Simulation summary

## MgY2SiO6 (space group R-3)
rev-vdW-DF2 results
remark: doubtful: it includes the strain energy of another functional's geometry
formation energy: -3.40 eV per atom

## tetragonal Sn2CSi5 (space group P-42m, No. 111)
LDA results
formation energy: 0.38 eV per atom

## cubic SnPtLaLi (space group F-43m, No. 216)
rMS-RPBEl results
formation energy: -0.88 eV per atom

## rhombohedral GaTi2C (space group R3m, No. 160)
r2SCAN results
formation energy: -0.86 eV per atom